Calculated properties

We ran DFT-PBEsol on NaAlAsH (P63mc) (at 6 GPa) (remark: without LO-TO splitting) and found that its maximum zone-center phonon frequency (no LO-TO splitting) is 1702 1/cm.
When ScGa2AlN4 (Pmm2) is calculated with DFT-PBEsol (remark: without LO-TO splitting), the maximum zone-center phonon frequency (no LO-TO splitting) is 713 1/cm.
We ran PBEsol+D3(BJ) on orthorhombic ICl (#63) (remark: doubtful: it relaxed to a cell whose proportions differ from the given one's by over 8%; without LO-TO splitting) and found that its maximum zone-center phonon frequency (no LO-TO splitting) is 265 1/cm.
When rhombohedral lanthanum iridium telluride (La2IrTe) (#166) is calculated with hybrid DFT (HSE06) (remark: without LO-TO splitting), the maximum zone-center phonon frequency (no LO-TO splitting) is 153 1/cm.
When tetragonal Nb4Co4Ga2BiSb (#82) is calculated with DFT-PBEsol (remark: without LO-TO splitting), the maximum zone-center phonon frequency (no LO-TO splitting) is 292 1/cm.
We ran PBEsol+D3 on trigonal RbLiTeCl6 (#149) (remark: doubtful: it relaxed to a cell whose proportions differ from the given one's by over 8%; without LO-TO splitting) and found that its maximum zone-center phonon frequency (no LO-TO splitting) is 332 1/cm.
We ran PET-OMat-S (machine-learned potential) on cubic vanadium tin antimonide (V6SnSb) (#200) (remark: without LO-TO splitting) and found that its maximum zone-center phonon frequency (no LO-TO splitting) is 257 1/cm.
When cubic magnesium indium zinc fluoride (MgIn2ZnF6) (#225) is calculated with DFT (r2SCAN) (remark: without LO-TO splitting), the maximum zone-center phonon frequency (no LO-TO splitting) is 464 1/cm.
We ran rVV10 on hexagonal WTaS2Se2 (#187) (remark: without LO-TO splitting) and found that its maximum zone-center phonon frequency (no LO-TO splitting) is 391 1/cm.
When orthorhombic vanadium chromium boride (VCr3B2) (#42) (-0.8% uniaxial strain along [001]) is calculated with PET-OMat-S (machine-learned potential) (remark: without LO-TO splitting), the maximum zone-center phonon frequency (no LO-TO splitting) is 638 1/cm.
We ran DFT (LDA) on tetragonal Ru2CuAl intermetallic (#123) (remark: without LO-TO splitting) and found that its maximum zone-center phonon frequency (no LO-TO splitting) is 359 1/cm.
When tetragonal lead tin selenide (PbSnSe2) (#123) (+1.6% biaxial strain in the (001) plane) is calculated with DFT-PBEsol (remark: without LO-TO splitting), the maximum zone-center phonon frequency (no LO-TO splitting) is 103 1/cm.